First-principles data

When KNaSb2F10 [P1] is calculated with r2SCAN+rVV10, the STH binding energy is 1.61 eV and the position of the hole polaron level relative to the valence band edge is 3.19 eV. When BeGa2O4 [R-3] is calculated with r2SCAN, the STH binding energy is 0.77 eV and the position of the hole polaron level relative to the valence band edge is 1.95 eV. We ran r2SCAN on MgO₄Rb₂Sn [I4̄, #82] and found that its STH binding energy is 0.70 eV and its position of the hole polaron level relative to the valence band edge is 1.84 eV. We ran r2SCAN+rVV10 on AgCl₆Cs₂Lu [Fm3̄m, #225] and found that its STH binding energy is 0.58 eV and its position of the hole polaron level relative to the valence band edge is 1.41 eV.